Calculated properties

According to HSE06 ΔSCF, an O atom (bonded to 1 Zr at 1.93 Å and 1 Hf at 1.94 Å with an angle of 126°; 2.5 Å from the defect's centre; 0.5 Å into the orthorhombic Hf0.5Zr0.5O2 from the interface) at an O vacancy (charge 0; 3.0 Å into the orthorhombic Hf0.5Zr0.5O2 from the interface) in a stack of orthorhombic Hf0.5Zr0.5O2(100) film on an amorphous SiO2 substrate (remark: atoms' shifts narrowly missed their lab check; one small model of the interface; the alloy is an ordered stand-in) has a ΔE_B(O 1s) relative to the mean defect-free o-Hf0.5Zr0.5O2 line of -0.67 eV.